tetragonal strontium titanate, substitutional Zr on the Ti site, charge 0, atom: Sr with 12 O at 2.63 to 2.92 Å, 3.4 Å from the defect
functional: HSE06 ΔSCF on r²SCAN geometries
remark: such values missed their lab check, which had only other elements
Sr 3d binding energy shift with respect to the pristine bulk: 0.07 eV